Calculated properties

crystal & symmetry & method & maximum atom-resolved spin moment [μB] \\
\hline
VLi8O6 & R-3, rhombohedral & GGA-PBEsol & 0.799 \\